Compound	Symmetry	System	Theory	Remark	ΔE vs. P2/m order [meV per atom]
ordered Sr2AsCl0.5Br0.5	P-1	P-1 atomic arrangement	CAM-B3LYP	doubtful: it includes the strain energy of another functional's geometry	-0.323